Simulation summary

Within optPBE-vdW, BaSr2RhO5 (Immm) is found to have a magnetic moment per atom of 0.00 μB/atom.
Fe4CoPt3 (I4/mmm, No. 139) was studied in GGA-PBEsol, where its magnetic moment per atom equals 1.71 μB/atom.
Within HSEsol, Li4CuNCl2 (Immm, No. 71) is found to have a calculated band gap of 2.37 eV.
Within r²SCAN, a (001)-oriented surface of Hf6MnZn5 (Immm, No. 71) (slab thickness = 6.8 Å) is found to have an E_surf of 1.90 J/m².
Within HSE, a neutral Se monovacancy (site 2 of 4) in ZnSe (zinc monoselenide) (R3m, No. 160) (32-atom cell, Se-rich growth conditions) (remark: doubtful: it includes the strain energy of another functional's geometry) is found to have an E_form of 3.81 eV.
A neutral As vacancy in YNbAsO (P4/nmm) (32-atom cell, from the pure elements) was studied in AM05 (remark: doubtful: it includes the strain energy of another functional's geometry), where its E_form equals 3.20 eV.
Sn3GeSe4 (Cmc2_1, No. 36) was studied in TASK, where its effective mass of electrons equals 0.23 m_0.
A B dopant on a C site in Mo2GaC MAX phase (P6_3/mmc, No. 194) (1 of 8 replaced) was studied in HSE, where its density of electronic states g(E) within roughly 0.4 eV on either side of the Fermi level equals 0.424 states/eV per atom.
Within SOGGA, TiRuO3 (P2_1/m, No. 11) (remark: doubtful: it includes the strain energy of another functional's geometry) is found to have a ΔH_f of -1.84 eV per atom.
Within HSE, a neutral Sb monovacancy in GaAlNSb (Cc, No. 9) (vs. pure elements, 40 atoms/cell) (remark: doubtful: it includes the strain energy of another functional's geometry) is found to have an E_form of 2.40 eV.
A sheet of Zr3Se4Te2 (C2/m) (2 layers) was studied in MS1 (remark: doubtful: the gap is so narrow that the bands may be crossed or inverted), where its calculated direct gap E_g,dir equals 0.307 eV.
A Si dopant on a Ga site in InGaAl2P4 (Pmm2, No. 25) (1 of 4 replaced) was studied in r2SCAN+rVV10, where its energy of substitution equals 1.63 eV.